DFT results

Q: What does HSE give for tetragonal Ga4Si2TeSe [I-4]?
A: The G_VRH is 36.55 GPa, the Young's modulus E in the Hill approximation is 90.93 GPa, the formation energy referenced to the I-42d phases of Ga2SiTe and Ga2SiSe is 9.337 meV atom⁻¹, the ν_VRH is 0.244, the longitudinal acoustic velocity (polycrystalline average) is 4.856 km/s and the polycrystalline shear wave velocity is 2.826 km/s.

Task: estimate the PET-MAD-S 1.6 (machine-learned potential) result for orthorhombic ordered Mg0.5Zn0.5Se [Pmc21].
Answer: G_VRH 21.71 GPa, Young's modulus E in the Hill approximation 57.36 GPa, ν_VRH 0.321, longitudinal acoustic velocity (polycrystalline average) 4.435 km/s, polycrystalline shear wave velocity 2.276 km/s and Debye temperature from elastic constants 261.2 K

Q: What does SOGGA give for orthorhombic Pb3Se2S [Cmcm]?
A: The G_VRH is 23.33 GPa, the Young's modulus E in the Hill approximation is 61.26 GPa, the frequency of the highest optical mode at Γ in the computed cell is 186.5 cm^-1, the ν_VRH is 0.313, the longitudinal acoustic velocity (polycrystalline average) is 3.232 km/s and the polycrystalline shear wave velocity is 1.687 km/s.

Task: estimate the SevenNet-l3i5 (machine-learned potential) result for trigonal In3AlGa2As3Sb3 [P31m].
Answer: G_VRH 19.65 GPa, Young's modulus E in the Hill approximation 51.44 GPa, frequency of the highest optical mode at Γ in the computed cell 309.0 cm^-1, formation energy referenced to the P3m1 phases of InGaAsSb and InAlAsSb -0.254 meV atom⁻¹, ν_VRH 0.309 and empirically estimated Vickers hardness 2.967 GPa

Task: estimate the PET-OMat-S (machine-learned potential) result for trigonal BaSn2Te3 [P-3m1].
Answer: G_VRH 19.57 GPa, Young's modulus E in the Hill approximation 49.41 GPa, stiffness matrix element C11 58.24 GPa, stiffness matrix element C12 16.46 GPa, stiffness matrix element C13 27.69 GPa and stiffness matrix element C33 52.12 GPa

Q: What does MACE-MPA-0 (machine-learned potential) give for Mn6SiGeC2 [I-42m]?
A: The G_VRH is 68.55 GPa, the Young's modulus E in the Hill approximation is 180.0 GPa, the frequency of the highest optical mode at Γ in the computed cell is 566.9 cm^-1, the formation energy referenced to the I4/mcm phases of Mn3GeC and Mn3SiC is 0.787 meV atom⁻¹, the ν_VRH is 0.313 and the longitudinal acoustic velocity (polycrystalline average) is 5.992 km/s.

Q: What does GGA-PBEsol give for cubic MnCdAl4O8 [F-43m]?
A: The G_VRH is 72.73 GPa, the Young's modulus E in the Hill approximation is 193.6 GPa, the frequency of the highest optical mode at Γ in the computed cell is 797.6 cm^-1, the maximum local spin moment is 4.375 μB, the formation energy referenced to the Fd-3m phases of CdAl2O4 and MnAl2O4 is 6.179 meV atom⁻¹ and the ν_VRH is 0.331.

Q: What does rVV10 give for monoclinic ZrSn2S2Se4 [Cm]?
A: The G_VRH is 16.31 GPa, the Young's modulus E in the Hill approximation is 41.88 GPa and the ν_VRH is 0.284.

Q: What does PET-OMat-S (machine-learned potential) give for cubic ZrIrNiAl [F-43m]?
A: The G_VRH is 28.27 GPa, the Young's modulus E in the Hill approximation is 80.55 GPa, the stiffness matrix element C11 is 197.5 GPa, the stiffness matrix element C12 is 168.5 GPa, the stiffness matrix element C44 is 44.09 GPa and the ν_VRH is 0.425.

Q: What does PET-OMat-S (machine-learned potential) give for monoclinic Bi3AsSe2 [C2/c] (remark: doubtful: it relaxed to a cell whose proportions differ from the given one's by over 8%)?
A: The G_VRH is 16.14 GPa, the Young's modulus E in the Hill approximation is 43.50 GPa, the ν_VRH is 0.348, the longitudinal acoustic velocity (polycrystalline average) is 2.858 km/s, the polycrystalline shear wave velocity is 1.381 km/s and the Debye temperature from elastic constants is 152.0 K.

Q: What does MACE-MPA-0 (machine-learned potential) give for monoclinic CdSnGe2O6 [C2/c]?
A: The G_VRH is 20.26 GPa, the Young's modulus E in the Hill approximation is 54.31 GPa, the ν_VRH is 0.340, the longitudinal acoustic velocity (polycrystalline average) is 3.972 km/s, the polycrystalline shear wave velocity is 1.955 km/s and the Debye temperature from elastic constants is 266.2 K.

Q: What does LDA give for SnHgSe2 [R3m]?
A: The G_VRH is 10.03 GPa, the Young's modulus E in the Hill approximation is 26.82 GPa, the stiffness matrix element C11 is 46.82 GPa, the stiffness matrix element C12 is 21.12 GPa and the stiffness matrix element C13 is 18.35 GPa.

Q: What does PET-MAD-S 1.6 (machine-learned potential) give for hexagonal Mg4In3 [P63/m]?
A: The G_VRH is 9.87 GPa, the Young's modulus E in the Hill approximation is 27.45 GPa, the stiffness matrix element C11 is 62.48 GPa, the stiffness matrix element C12 is 36.43 GPa, the stiffness matrix element C13 is 31.58 GPa and the stiffness matrix element C33 is 56.43 GPa.

Task: estimate the GGA-PBEsol result for monoclinic CdZnGeO4 [Cm].
Answer: G_VRH 47.81 GPa, Young's modulus E in the Hill approximation 129.8 GPa and ν_VRH 0.357

Task: estimate the SevenNet-0 (machine-learned potential) result for SrCaRuH6 [F-43m].
Answer: G_VRH 21.94 GPa, Young's modulus E in the Hill approximation 58.21 GPa, frequency of the highest optical mode at Γ in the computed cell 1772 cm^-1, formation energy referenced to the Fm-3m phases of Sr2RuH6 and Ca2RuH6 3.536 meV atom⁻¹, ν_VRH 0.326 and longitudinal acoustic velocity (polycrystalline average) 4.750 km/s

Q: What does SevenNet-0 (machine-learned potential) give for tetragonal Sc4Ru3Co [I4/mmm]?
A: The G_VRH is 41.51 GPa, the Young's modulus E in the Hill approximation is 114.2 GPa, the stiffness matrix element C11 is 205.8 GPa, the stiffness matrix element C12 is 136.3 GPa, the stiffness matrix element C13 is 118.2 GPa and the stiffness matrix element C33 is 219.1 GPa.

Task: estimate the PET-MAD-S 1.6 (machine-learned potential) result for NaLi2AgI4 [Aem2].
Answer: G_VRH 3.12 GPa, Young's modulus E in the Hill approximation 8.80 GPa, ν_VRH 0.409, longitudinal acoustic velocity (polycrystalline average) 2.319 km/s, polycrystalline shear wave velocity 0.908 km/s and Debye temperature from elastic constants 93.01 K

Q: What does PET-MAD-S 1.6 (machine-learned potential) give for tetragonal ZrTa2WC4 [I-4m2]?
A: The G_VRH is 142.6 GPa, the Young's modulus E in the Hill approximation is 363.9 GPa, the stiffness matrix element C11 is 606.8 GPa, the stiffness matrix element C12 is 103.4 GPa, the stiffness matrix element C13 is 95.70 GPa and the stiffness matrix element C33 is 634.4 GPa.

Task: estimate the PET-MAD-S 1.6 (machine-learned potential) result for tetragonal Ru3CuAl4 [P4/mmm].
Answer: G_VRH 113.7 GPa, Young's modulus E in the Hill approximation 284.3 GPa, stiffness matrix element C11 352.5 GPa, stiffness matrix element C12 95.14 GPa, stiffness matrix element C13 124.6 GPa and stiffness matrix element C33 317.3 GPa

Q: What does r²SCAN give for orthorhombic InGaSSe [Pmn21] (remark: doubtful: it relaxed to a cell whose proportions differ from the given one's by over 8%)?
A: The G_VRH is 17.52 GPa, the Young's modulus E in the Hill approximation is 41.88 GPa, the ν_VRH is 0.195, the longitudinal acoustic velocity (polycrystalline average) is 3.067 km/s and the polycrystalline shear wave velocity is 1.887 km/s.

Task: estimate the PET-OMat-S (machine-learned potential) result for cubic V12Ge3As [Fm-3].
Answer: G_VRH 59.05 GPa, Young's modulus E in the Hill approximation 157.7 GPa, frequency of the highest optical mode at Γ in the computed cell 257.6 cm^-1, formation energy referenced to the Pm-3n phases of V3Ge and V3As -4.462 meV atom⁻¹, ν_VRH 0.336 and longitudinal acoustic velocity (polycrystalline average) 5.852 km/s

Q: What does PET-MAD-S 1.6 (machine-learned potential) give for monoclinic SrGeN2 [P21/c]?
A: The G_VRH is 31.89 GPa, the Young's modulus E in the Hill approximation is 86.52 GPa, the ν_VRH is 0.356, the longitudinal acoustic velocity (polycrystalline average) is 5.277 km/s, the polycrystalline shear wave velocity is 2.492 km/s and the Debye temperature from elastic constants is 336.9 K.

Task: estimate the PET-OMAD-S (machine-learned potential) result for K2LiAlP2 [Ibam].
Answer: G_VRH 21.96 GPa, Young's modulus E in the Hill approximation 52.94 GPa, ν_VRH 0.206, longitudinal acoustic velocity (polycrystalline average) 5.259 km/s, polycrystalline shear wave velocity 3.201 km/s and Debye temperature from elastic constants 373.0 K

Task: estimate the PET-MAD-S 1.6+D3(BJ) (machine-learned potential) result for trigonal InSiS3 [P-31m].
Answer: G_VRH 20.32 GPa, Young's modulus E in the Hill approximation 51.50 GPa, stiffness matrix element C11 122.2 GPa, stiffness matrix element C12 38.62 GPa, stiffness matrix element C13 10.17 GPa and stiffness matrix element C33 36.52 GPa

Task: estimate the PET-OMat-S (machine-learned potential) result for tetragonal Ta4IrCo [P4/mcc].
Answer: G_VRH 70.31 GPa, Young's modulus E in the Hill approximation 190.8 GPa, stiffness matrix element C11 317.4 GPa, stiffness matrix element C12 207.5 GPa, stiffness matrix element C13 141.7 GPa and stiffness matrix element C33 388.2 GPa

Task: estimate the EAM (force field) result for trigonal Co5Pt3Ni6 [P3m1].
Answer: G_VRH 59.22 GPa, Young's modulus E in the Hill approximation 160.4 GPa, stiffness matrix element C11 264.6 GPa, stiffness matrix element C12 162.3 GPa, stiffness matrix element C13 126.4 GPa and stiffness matrix element C33 292.6 GPa

Task: estimate the MACE-MPA-0+D3(BJ) (machine-learned potential) result for rhombohedral ordered InSe0.875S0.125 [R3m].
Answer: G_VRH 14.77 GPa, Young's modulus E in the Hill approximation 38.08 GPa, frequency of the highest optical mode at Γ in the computed cell 264.4 cm^-1, formation energy referenced to the R-3m phases of InS and InSe 2.844 meV atom⁻¹ and ν_VRH 0.289

Q: What does MACE-MPA-0 (machine-learned potential) give for tetragonal TaIr3Si2 [P4/mmm]?
A: The G_VRH is 87.68 GPa, the Young's modulus E in the Hill approximation is 240.8 GPa, the stiffness matrix element C11 is 453.1 GPa, the stiffness matrix element C12 is 239.5 GPa, the stiffness matrix element C13 is 245.7 GPa and the stiffness matrix element C33 is 477.9 GPa.

Task: estimate the EAM (force field) result for tetragonal Ta4PtNi [P4/mcc].
Answer: G_VRH 48.56 GPa, Young's modulus E in the Hill approximation 132.9 GPa, stiffness matrix element C11 226.4 GPa, stiffness matrix element C12 179.6 GPa, stiffness matrix element C13 128.0 GPa and stiffness matrix element C33 204.1 GPa

Q: What does PET-OMat-S (machine-learned potential) give for hexagonal YPtNi [P-62m]?
A: The G_VRH is 43.45 GPa, the Young's modulus E in the Hill approximation is 117.1 GPa, the stiffness matrix element C11 is 180.7 GPa, the stiffness matrix element C12 is 107.5 GPa, the stiffness matrix element C13 is 97.40 GPa and the stiffness matrix element C33 is 185.2 GPa.

Task: estimate the SevenNet-l3i5+D3(BJ) (machine-learned potential) result for TaNbP2 [Pc].
Answer: G_VRH 105.3 GPa, Young's modulus E in the Hill approximation 268.8 GPa and ν_VRH 0.276

Task: estimate the PET-OMAD-S (machine-learned potential) result for hexagonal TiRhAs [P-62m].
Answer: G_VRH 67.61 GPa, Young's modulus E in the Hill approximation 180.5 GPa, stiffness matrix element C11 271.2 GPa, stiffness matrix element C12 140.1 GPa, stiffness matrix element C13 143.0 GPa and stiffness matrix element C33 247.6 GPa